First-principles data

a-InGaZnO4 terminated by OH at an areal density of 6.9 nm⁻², band of the O-H stretch of OH bonded to two Zn (one mode per cell) at the reacting site before the step O-H* + O-ZnEt* → (O)2Zn* + C2H6 (earlier: ZnEt2 binds at O-H and loses Et as C2H6), cell covering 1.2 square nanometres
functional: PBEsol
remark: not checked against measurements; one small patch, and a learned potential made the glass; rough, from few k-points
infrared intensity (per cell, summed over both in-plane directions): 84 km/mol

Cu(CF3C(O)CC(CF3)O)(ads) → Cu(ads) + CF3C(O)CC(CF3)O(ads) on η2-CuAl(001) (mixed Al/Cu termination, cell axes ordered b < c < a)
functional: RPBE//rev-vdW-DF2
remark: this method puts whole depositions too far uphill
reaction energy (each species adsorbed separately): -0.29 eV

tetragonal SrTiO3 (I4/mcm), Ni on Ti's site, net spin 1 μB at charge -1 and 2 μB at charge -2
functional: HISS + one-dimensional multiphonon theory with HSE06 coupling
remark: one charge is never the lowest (negative U); a lower electronic state was found; depends on the cell's size; may include a distortion of the host itself; other routes probably dominate; such values missed their lab check badly, and real capture can be far faster
direct multiphonon capture cross-section at 300 K (hole capture at charge -2): 3.4e-15 cm²

amorphous mixed oxide of indium, gallium and zinc in the atomic proportions 5:1:6, O atom (neighbours Zn at 2.00 Å (which has 4 O), Zn at 2.03 Å (4 O), In at 2.18 Å (6 O), In at 2.40 Å (6 O)), defect-free, melt-quenched sample 6
functional: r2SCAN
remark: not checked against measurements; a learned potential made the glass
initial-state O 1s binding-energy shift (relative to its element's mean in the defect-free film): 0.02 eV

amorphous mixed oxide of indium, gallium and zinc in the atomic proportions 4:1:1, O atom (bonded to 3 In; 2.29 Å from the defect) at interstitial H (charge -1; as a hydroxyl; nearest metals Zn at 2.4 Å, In at 2.6 Å, In at 2.7 Å, In at 3.0 Å and In at 3.3 Å)
functional: LAK on r²SCAN geometries
remark: such values missed their lab check; a learned potential made the glass; metals trap two of the electrons, and in HSE06 such forms are almost never as stable as charge +1; includes a lasting rearrangement of the glass
quadrupole coupling C_Q of ¹⁷O: 4.74 MHz

an extra Sb atom in amorphous MoN, relaxed from the largest voids, mean over sites
functional: r2SCAN
remark: a learned potential made the glass
Bader charge of Sb (at the easiest hop's saddle): 0.09 e
Bader volume of Sb (at the easiest hop's saddle): 22.9 Å³
magnetic moment of Sb (at the easiest hop's saddle): 0 μB
distance from Sb to its nearest atom (at the easiest hop's saddle): 2.28 Å

the gas-phase abstraction Ga(C2H5)3 + CH3 → Ga(C2H4)(C2H5)2 + CH4
functional: ωB97X-D3(BJ)
activation entropy at 298 K and 1 bar (from separated reactants, doublet path): -137.1 J/(mol K)
zero-point contribution to the activation enthalpy (from separated reactants, doublet path): -1.5 kJ/mol

baddeleyite-type HfO2, (Lu_Hf–Li_i) defect complex, charge +1, spin 1/2, about C1 symmetry, nucleus: O with 1 Li at 1.80 Å, 2 Hf at 2.05 to 2.16 Å and 1 Lu at 2.21 Å, 2.82 Å from the atom with the most spin
functional: HSE06
principal ¹⁷O hyperfine value (smallest in size): -2.27 MHz
principal ¹⁷O hyperfine value (middle in size): -2.50 MHz
principal ¹⁷O hyperfine value (largest in size): -24.5 MHz
core-polarization part of the isotropic ¹⁷O hyperfine coupling: 6.04 MHz